DFT results

- Au8Cu6InGa in Cmmm: PBEsol (remark: doubtful: the cell and its end members may not have kept one structure) Au4Cu3In–Au4Cu3Ga mixing energy (I4/mmm endmembers as reference) -1.974 meV/atom